Calculated properties

Formula & Symmetry & Method & Result \\
\hline
Ba3Pd8In & R3m, No. 160 & r²SCAN & mean Bader charge (Ba) 1.17 e; mean Bader charge (Pd) -0.49 e; mean Bader charge (In) 0.45 e \\
Ca2MnPt4Ga3 & P-4m2, No. 115 & r²SCAN & mean Bader charge (Ca) 1.45 e; mean Bader charge (Mn) 0.82 e; mean Bader charge (Pt) -1.26 e; mean Bader charge (Ga) 0.44 e \\
LaV2O6(IO3) & Pbcm & r²SCAN & mean Bader charge (La) 2.33 e; mean Bader charge (V) 2.30 e; mean Bader charge (I) 2.74 e; mean Bader charge (O) -1.08 e \\
Sc2RhPuO8 & Cmmm, No. 65 & r2SCAN+U & mean Bader charge (Sc) 2.13 e; mean Bader charge (Rh) 1.74 e; mean Bader charge (Pu) 2.69 e; mean Bader charge (O) -1.09 e \\